MACE-MPA-0 (machine-learned potential) predicts that Mo on the Ta site in MgTiTa [P4/nmm, no. 129] (1 in every 8 substituted) has a substitution energy of -0.45 eV.
GGA-PBEsol predicts that PbNbO3 [Pm-3m] has a density of states within about 0.4 eV of the Fermi level of 0.354 states/eV per atom.
r²SCAN predicts that the (100) facet of Cs2CuAuI6 [I4/mmm, no. 139] (film 16.1 angstroms in thickness) has an electron affinity of 5.05 eV.
rev-vdW-DF2 gives NbSn2PtTe8 [P2/m, no. 10] a density of states within about 0.4 eV of the Fermi level of 0.613 states/eV per atom.
MS2 gives Ca3As2P [P-62m, no. 189] a calculated band gap of 0.28 eV.
rMS-RPBEl predicts that ScAg3AsPO8 [Cm, no. 8] (remark: doubtful) has a hole mass (harmonic mean over directions) of 6.020 m_e.
MACE-MPA-0 (machine-learned potential) gives neutral P on the As site in Ga2Al2P3As [Cmm2, no. 35] (32 atoms per supercell, pure elements as reference) a formation energy of -0.27 eV.
In experiments on bulk TiSi2 (ε), the band gap is 0 eV (metallic, no gap). vdW-DF2 gives the (11-20) facet of hexagonal C40 titanium disilicide (film 3.9 angstroms in thickness) a calculated band gap of 0.00 eV.